Calculated properties

Calculations on Li5 O8 V3 (#12) with r²SCAN+U yield a heat of formation of -2.46 eV per atom.